First-principles data

1. IrSi (Pnma), MnP-type structure, axes b < a < c, in tension along [001], other stresses relaxed: r2SCAN shortest interatomic distance d(Ir–Si) at the highest stress for pairs that were neighbours before straining 2.45 Å, maximum Ir–Si bond length at peak stress (bonds as defined in the unstrained crystal) 2.79 Å, smallest silicon–silicon separation at maximum stress between atoms that were neighbours at zero strain 2.81 Å, length of the longest original Si–Si bond at the stress maximum 2.81 Å, smallest iridium–iridium separation at maximum stress between atoms that were neighbours at zero strain 2.76 Å, length of the longest original Ir–Ir bond at the stress maximum 2.76 Å